Simulation summary

r²SCAN predicts that Ag<sub>2</sub>HgSiTe<sub>4</sub> (space group I-42m) has an average volume per atom of 31.6 Å³/atom.

optPBE-vdW gives W<sub>2</sub>V<sub>2</sub>CN<sub>3</sub> (space group Cmmm) an average volume per atom of 9.8 Å³/atom.

rev-vdW-DF2 predicts that Mo<sub>2</sub>IrSi<sub>3</sub> (space group P4/mmm) has an average volume per atom of 13.7 Å³/atom.

SevenNet-l3i5 (machine-learned potential) gives CdZnGe<sub>2</sub>Sb<sub>4</sub> (space group I-4) an average volume per atom of 31.3 Å³/atom.

MACE-MPA-0 (machine-learned potential) gives BaSrCdSb2 (space group Cmc21) an average volume per atom of 35.7 Å³/atom.

r2SCAN+SOC predicts that TiIr<sub>7</sub> (space group Fm-3m) (biaxial ε<sub>∥</sub> = -2%, (001) plane) has an average volume per atom of 13.9 Å³/atom.

MACE-MPA-0 (machine-learned potential) predicts that Li<sub>4</sub>Sr<sub>3</sub>SnGeN<sub>6</sub> (space group Cm) has an average volume per atom of 14.0 Å³/atom.

GGA-PBEsol gives V<sub>2</sub>CGe (space group C2/m) an average volume per atom of 11.8 Å³/atom.